Calculated properties

With r²SCAN+rVV10, we obtain for the reaction O-H* + SiMe3(NMe2) → O-SiMe3* + HNMe2 (first ligand exchange) on hydroxylated monoclinic HfO2(-111), with 2.3 terminal OH, 2.3 bridging OH and 2.3 H2O per nm² (1.31 nm² cell) (remark: not checked against measurements) an adsorption energy E_ads of the reactant (negative = exothermic) of -0.82 eV, a ΔE from infinitely separated reactants to infinitely separated products of -0.65 eV and an E(separated products) − E(separated reactants) at the best site found of -0.92 eV.

With HSE06-D3(BJ)//r²SCAN+rVV10, we obtain for the etch step (*Si)2(*SiCl)SiCl + HCl(g) → (*Si)(*SiCl)SiCl2 + *SiH (HCl breaking the Si-Si back bond) on Si(100)-(2×1), with one Cl on each dimer atom (1.18 nm² cell) (remark: not checked against measurements) an E_ads before reaction (negative = bound) of -0.16 eV and a product energy with respect to the separated reactants of 0.21 eV.

With r²SCAN+rVV10, we obtain for the etch step (*O)3Si(OH) + H2O(g) → (*O)2Si(OH)2 + *OH (H2O breaking the Si-O back bond, with a neighbouring group of the surface as the proton's relay) on amorphous SiO2 slab terminated with OH at an areal density of 4.1 nm⁻² (initial coordination shell of the reacting Si: 4 O at 1.59, 1.62, 1.64 and 1.65 Å, scissile bond 1.65 Å, supercell area 1.45 nm²) (remark: not checked against measurements; one patch of a glass that a learned potential made; one site of one small amorphous model; the surface is metastable, as it has a lower form) an adsorption energy E_ads before reaction (negative = exothermic) of -0.71 eV, an energy of reaction (infinitely separated reactants to product) of -0.80 eV and an energy of reaction from isolated reactants to product at the most favorable site sampled of -1.29 eV.

Calculations on the reaction Mg(C5H5)2(g) → MgC5H5* + C5H5* (dissociative adsorption; MgC5H5 goes to the N atom and C5H5 to the Al atom) at two top atoms that surface each other across a trough (bare Al and bare N) on unpassivated clean AlN(11-20) surface (1.07 nm² supercell) with RPBE//r²SCAN+rVV10 (remark: not checked against measurements; crowded by its periodic images) yield an E_ads before reaction (negative = bound) of -0.22 eV.

With r²SCAN+rVV10, we obtain for the etch step HF(g) → F (on 1 W) + H (on 3 W) (HF breaking its H-F bond) on bare WC(0001), ending in W (0.88 nm² supercell) (remark: not checked against measurements) an E_ads before reaction (negative = bound) of -0.44 eV and a product energy with respect to the separated reactants of -1.96 eV.

Calculations on the ligand transfer F* + SiCl4 → Cl* + SiFCl3, which hands Cl to a top Al atom (originally bonded to 6 F) on six-coordinate site of α-AlF3(01-12) (1.92 nm² supercell) with RPBE//r²SCAN+rVV10 (remark: not checked against measurements) yield an E_ads before reaction (negative = bound) of 0.39 eV, a ΔEr from isolated reactants to desorbed products of -0.04 eV, a reaction energy before product desorption, relative to the separated reactants of 0.02 eV and a reaction energy of the product desorption step of -0.07 eV.

With HSE06-D3(BJ)//r²SCAN+rVV10, we obtain for the reaction Si2H6(g) → Si2H5* + H* (dissociative adsorption) at the two atoms of one dimer (bare Si and bare Si) on clean silicon (001) 2×1 surface with one germanium atom just beneath the site (2.36 nm² supercell) (remark: not checked against measurements) an E_ads before reaction (negative = bound) of -0.84 eV and an E_rxn (product vs. separated reactants) of -2.71 eV.

Calculations on the reaction GeH4(g) → GeH3* + H* (dissociative adsorption) at the two atoms of one dimer (bare Ge and bare Ge) on clean (2×1)-reconstructed Ge0.875Sn0.125(001) under −1.9% epitaxial strain, matched to Ge (2.56 nm² supercell) with RPBE//r²SCAN+rVV10 (remark: not checked against measurements; one random arrangement of the alloy) yield an E_ads before reaction (negative = bound) of 0.15 eV and an E_rxn (product vs. separated reactants) of -0.92 eV.